Cd2Mn3O8 [C2/m], under biaxial strain of -3% in the (010) plane | PBEsol+U | maximum local spin moment 2.882 μB